First-principles data

| formula | symmetry | system | theory | remark | result |
|---|---|---|---|---|---|
| PtSbSe | P3m1 | (11-20) face, 3.9-Å-thick slab | r2SCAN+SOC | doubtful: it includes the strain energy of another functional's geometry | surface energy γ 0.5 J m⁻² |
| Sr4AuZn3 | Pmm2 | - | hybrid DFT (HSE06) | - | density of states within about 0.4 eV of the Fermi energy 0.665 states/eV per atom |